DFT results

Compound & Space group & Method & Remark & Ratio of bulk to shear moduli (K/G) & Speed of sound (longitudinal) [km/s] & Shear wave velocity [km/s] & Mean sound speed [km/s] & θ$_{Debye}$ [K] & Glass limit of κ$_{lat}$ [W m⁻¹ K⁻¹] \\
\hline
La$_6$SiSb$_2$S$_3$ & C2/m & r2SCAN+rVV10 & metallic, and in good metals electrons carry most of the heat & 1.76 & 4.60 & 2.61 & 2.91 & 281 & 0.57 \\
epsilon-vanadyl phosphate & Cc & DFT (r2SCAN) & - & 1.36 & 5.89 & 3.59 & 3.97 & 520 & 1.4 \\
BiSnSbO6 & P312 & DFT (r2SCAN) & - & 2.21 & 5.64 & 2.99 & 3.35 & 416 & 1.1 \\
La2IrAuC & P4/mmm & DFT (r2SCAN) & metallic, and in good metals electrons carry most of the heat & 2.52 & 4.05 & 2.06 & 2.31 & 244 & 0.57 \\
C$_{14}$H$_{16}$N$_2$O$_8$Zn & P-1 & r2SCAN+rVV10 & - & 2.14 & 4.96 & 2.66 & 2.97 & 433 & 1.4 \\
CaNiH$_3$BP$_2$O$_{10}$ & C2/c & r2SCAN+U & - & 1.59 & 6.86 & 4.01 & 4.45 & 620 & 1.8 \\
calcium cobalt zirconium oxide (Ca$_2$CoZrO$_6$) & P2$_1$/c & r2SCAN+U & - & 1.97 & 7.94 & 4.37 & 4.87 & 644 & 1.8 \\
Sc5Sn3Se & P63/mcm & DFT (r2SCAN) & metallic, and in good metals electrons carry most of the heat & 1.40 & 5.33 & 3.22 & 3.56 & 376 & 0.82 \\
C$_7$H$_{12}$N$_2$O$_3$ & P-1 & r2SCAN+rVV10 & - & 3.74 & 3.69 & 1.64 & 1.85 & 272 & 0.95 \\
MoRh5 & Cmmm & DFT (r2SCAN) & metallic, and in good metals electrons carry most of the heat & 1.79 & 6.38 & 3.61 & 4.02 & 497 & 1.3 \\
Ag$_4$P$_3$Se$_4$ & P-1 & DFT (r2SCAN) & - & 2.08 & 3.03 & 1.64 & 1.83 & 190 & 0.43 \\
tantalum cobalt silicide (Ta$_2$Co$_3$Si) & P6$_3$/mmc & DFT (r2SCAN) & metallic, and in good metals electrons carry most of the heat & 1.97 & 5.96 & 3.28 & 3.65 & 469 & 1.3 \\